r2SCAN run on K2SrP2O6 [C2/m], at 300 K finished: lattice thermal conductivity κ_L in the a direction = 2.2 W m⁻¹ K⁻¹, κ_lat (b axis) = 1.8 W m⁻¹ K⁻¹, κ_ph ∥ c = 2.0 W m⁻¹ K⁻¹
r2SCAN run on SrZr4(AsO4)6 [R-3], at 300 K finished: lattice thermal conductivity = 1.0 W m⁻¹ K⁻¹, isotopically pure lattice thermal conductivity = 1.0 W m⁻¹ K⁻¹, κ_lat (grain size 100 nm) = 1.0 W m⁻¹ K⁻¹, phonon thermal diffusivity = 0.56 mm²/s, mode-heat-capacity-weighted average anharmonic linewidth as a percentage of frequency = 4.4
r2SCAN run on GaAl(PO4)2 [C2], at 300 K finished: lattice thermal conductivity κ_L in the a direction = 4.3 W m⁻¹ K⁻¹, κ_lat (b axis) = 4.4 W m⁻¹ K⁻¹, κ_ph ∥ c = 6.2 W m⁻¹ K⁻¹
r2SCAN+U run on double perovskite Sr2CoNbO6 [Fm-3m], T = 600 K finished: lattice thermal conductivity = 3.9 W m⁻¹ K⁻¹, isotopically pure lattice thermal conductivity = 3.9 W m⁻¹ K⁻¹, κ_lat (grain size 100 nm) = 3.7 W m⁻¹ K⁻¹, phonon thermal diffusivity = 1.2 mm²/s, mode-heat-capacity-weighted average anharmonic linewidth as a percentage of frequency = 4.6, cubic force at classical thermal amplitudes (% of harmonic) = 19
r2SCAN run on CaSe2O5 [Pbcn], at 300 K finished: lattice thermal conductivity κ_L in the a direction = 1.1 W m⁻¹ K⁻¹, κ_lat (b axis) = 0.90 W m⁻¹ K⁻¹, κ_ph ∥ c = 1.1 W m⁻¹ K⁻¹
r2SCAN+U run on CaCrSi4O10 [P4/ncc], at 300 K finished: lattice thermal conductivity = 2.3 W m⁻¹ K⁻¹, isotopically pure lattice thermal conductivity = 2.3 W m⁻¹ K⁻¹, κ_lat (grain size 100 nm) = 2.1 W m⁻¹ K⁻¹, phonon thermal diffusivity = 1.1 mm²/s, mode-heat-capacity-weighted average anharmonic linewidth as a percentage of frequency = 2.8
r2SCAN run on K2Pd(SO4)2 [P-1], T = 300 K finished: lattice thermal conductivity κ_L in the a direction = 2.2 W m⁻¹ K⁻¹, κ_ph ∥ c = 0.87 W m⁻¹ K⁻¹
r2SCAN run on Mg3Si9B36C [R3m], at 600 K finished: lattice thermal conductivity κ_L in the a direction = 1.9 W m⁻¹ K⁻¹, κ_lat (b axis) = 1.9 W m⁻¹ K⁻¹, κ_ph ∥ c = 1.4 W m⁻¹ K⁻¹
r2SCAN run on Sm2Zn(SO4)2(TeO3)2 [P-1], T = 300 K finished: lattice thermal conductivity = 2.1 W m⁻¹ K⁻¹, isotopically pure lattice thermal conductivity = 2.1 W m⁻¹ K⁻¹, κ_lat (grain size 100 nm) = 1.7 W m⁻¹ K⁻¹, phonon thermal diffusivity = 1.0 mm²/s, mode-heat-capacity-weighted average anharmonic linewidth as a percentage of frequency = 2.5
r2SCAN+rVV10 run on AuSiF6 [P-1], T = 300 K finished: lattice thermal conductivity κ_L in the a direction = 4.7 W m⁻¹ K⁻¹, κ_lat (b axis) = 3.0 W m⁻¹ K⁻¹, κ_ph ∥ c = 4.4 W m⁻¹ K⁻¹
r2SCAN run on Ba3Ta6Si4O26 [P-62m], T = 600 K finished: lattice thermal conductivity = 1.8 W m⁻¹ K⁻¹, isotopically pure lattice thermal conductivity = 1.9 W m⁻¹ K⁻¹, κ_lat (grain size 100 nm) = 1.7 W m⁻¹ K⁻¹, phonon thermal diffusivity = 0.69 mm²/s, mode-heat-capacity-weighted average anharmonic linewidth as a percentage of frequency = 6.0, cubic force at classical thermal amplitudes (% of harmonic) = 19
r2SCAN run on ZnSO4·H2O [C2/c], at 300 K finished: lattice thermal conductivity κ_L in the a direction = 3.7 W m⁻¹ K⁻¹, κ_lat (b axis) = 3.0 W m⁻¹ K⁻¹, κ_ph ∥ c = 2.9 W m⁻¹ K⁻¹
r2SCAN run on TiSnO4 [I41md], at 300 K finished: lattice thermal conductivity = 3.6 W m⁻¹ K⁻¹, isotopically pure lattice thermal conductivity = 3.6 W m⁻¹ K⁻¹, κ_lat (grain size 100 nm) = 3.0 W m⁻¹ K⁻¹, phonon thermal diffusivity = 1.3 mm²/s, mode-heat-capacity-weighted average anharmonic linewidth as a percentage of frequency = 7.8
r2SCAN run on NaBS2O8 [P2/c], at 300 K finished: lattice thermal conductivity κ_L in the a direction = 0.88 W m⁻¹ K⁻¹, κ_ph ∥ c = 2.9 W m⁻¹ K⁻¹
r2SCAN+U run on quadruple perovskite HoCu3Fe4O12, T = 300 K finished: lattice thermal conductivity = 2.3 W m⁻¹ K⁻¹, κ_lat (grain size 100 nm) = 2.1 W m⁻¹ K⁻¹, phonon thermal diffusivity = 0.72 mm²/s
r2SCAN run on NaZn(CO3)(OH) [Pc], at 300 K finished: lattice thermal conductivity κ_L in the a direction = 2.4 W m⁻¹ K⁻¹
r2SCAN+U run on A-site-ordered perovskite DyCu3Fe4O12, T = 300 K finished: lattice thermal conductivity = 3.1 W m⁻¹ K⁻¹, κ_lat (grain size 100 nm) = 2.5 W m⁻¹ K⁻¹, phonon thermal diffusivity = 0.97 mm²/s
r2SCAN run on Zn4B6O12S [I-43m], T = 600 K finished: lattice thermal conductivity = 12 W m⁻¹ K⁻¹, κ_lat (grain size 100 nm) = 5.8 W m⁻¹ K⁻¹, phonon thermal diffusivity = 3.4 mm²/s
r2SCAN run on Ba2SrB6O12 [R-3c], at 300 K finished: lattice thermal conductivity κ_L in the a direction = 2.2 W m⁻¹ K⁻¹, κ_lat (b axis) = 2.2 W m⁻¹ K⁻¹, κ_ph ∥ c = 2.0 W m⁻¹ K⁻¹
r2SCAN run on cadmium metaphosphate [C2/c], T = 300 K finished: lattice thermal conductivity κ_L in the a direction = 0.95 W m⁻¹ K⁻¹, κ_ph ∥ c = 0.99 W m⁻¹ K⁻¹
r2SCAN run on NbP4O12 [C2/c], at 600 K finished: lattice thermal conductivity κ_L in the a direction = 2.0 W m⁻¹ K⁻¹, κ_lat (b axis) = 1.4 W m⁻¹ K⁻¹, κ_ph ∥ c = 1.3 W m⁻¹ K⁻¹
r2SCAN run on Ni2W(CN)8 [I4/mcm], T = 300 K finished: lattice thermal conductivity κ_L in the a direction = 3.9 W m⁻¹ K⁻¹, κ_lat (b axis) = 3.9 W m⁻¹ K⁻¹, κ_ph ∥ c = 5.7 W m⁻¹ K⁻¹
r2SCAN run on beta-Cu2V2O7 [C2/c], at 300 K finished: lattice thermal conductivity κ_L in the a direction = 1.9 W m⁻¹ K⁻¹, κ_lat (b axis) = 2.6 W m⁻¹ K⁻¹, κ_ph ∥ c = 3.2 W m⁻¹ K⁻¹
r2SCAN run on K2Mg(H2P2O7)2·2H2O [P-1], T = 300 K finished: lattice thermal conductivity κ_L in the a direction = 1.5 W m⁻¹ K⁻¹, κ_lat (b axis) = 1.3 W m⁻¹ K⁻¹, κ_ph ∥ c = 1.5 W m⁻¹ K⁻¹
r2SCAN run on Sc2(HPO3)3 [P63/m], T = 300 K finished: lattice thermal conductivity κ_L in the a direction = 1.1 W m⁻¹ K⁻¹, κ_lat (b axis) = 1.1 W m⁻¹ K⁻¹, κ_ph ∥ c = 5.1 W m⁻¹ K⁻¹
r2SCAN run on strontium copper tetrasilicate [P4/ncc], T = 300 K finished: lattice thermal conductivity = 1.8 W m⁻¹ K⁻¹, isotopically pure lattice thermal conductivity = 1.8 W m⁻¹ K⁻¹, κ_lat (grain size 100 nm) = 1.8 W m⁻¹ K⁻¹, phonon thermal diffusivity = 0.91 mm²/s, mode-heat-capacity-weighted average anharmonic linewidth as a percentage of frequency = 3.4
r2SCAN+U run on sodium iron double molybdate [C2/c], T = 300 K finished: lattice thermal conductivity κ_L in the a direction = 2.1 W m⁻¹ K⁻¹, κ_lat (b axis) = 1.4 W m⁻¹ K⁻¹, κ_ph ∥ c = 1.0 W m⁻¹ K⁻¹
r2SCAN run on Na4RuH6 [R-3c], T = 300 K finished: lattice thermal conductivity = 2.8 W m⁻¹ K⁻¹, isotopically pure lattice thermal conductivity = 2.8 W m⁻¹ K⁻¹, phonon thermal diffusivity = 1.4 mm²/s
r2SCAN+U run on Sr2Co(BO3)2 [C2/m], T = 300 K finished: lattice thermal conductivity = 3.4 W m⁻¹ K⁻¹, isotopically pure lattice thermal conductivity = 3.5 W m⁻¹ K⁻¹, κ_lat (grain size 100 nm) = 2.8 W m⁻¹ K⁻¹, phonon thermal diffusivity = 1.4 mm²/s, mode-heat-capacity-weighted average anharmonic linewidth as a percentage of frequency = 2.5, cubic force at classical thermal amplitudes (% of harmonic) = 14
r2SCAN+U run on BaV3O8 [P21/m], at 300 K finished: lattice thermal conductivity κ_L in the a direction = 1.5 W m⁻¹ K⁻¹, κ_lat (b axis) = 2.3 W m⁻¹ K⁻¹
r2SCAN+U run on iron(II) dihydrogen diphosphate [C2/c], T = 300 K finished: lattice thermal conductivity = 3.6 W m⁻¹ K⁻¹, isotopically pure lattice thermal conductivity = 3.6 W m⁻¹ K⁻¹, κ_lat (grain size 100 nm) = 2.9 W m⁻¹ K⁻¹, phonon thermal diffusivity = 1.6 mm²/s, mode-heat-capacity-weighted average anharmonic linewidth as a percentage of frequency = 2.1
r2SCAN run on SnO(SeO3) [Ima2], T = 300 K finished: lattice thermal conductivity = 2.5 W m⁻¹ K⁻¹, isotopically pure lattice thermal conductivity = 2.5 W m⁻¹ K⁻¹, κ_lat (grain size 100 nm) = 2.1 W m⁻¹ K⁻¹, phonon thermal diffusivity = 1.2 mm²/s, mode-heat-capacity-weighted average anharmonic linewidth as a percentage of frequency = 3.8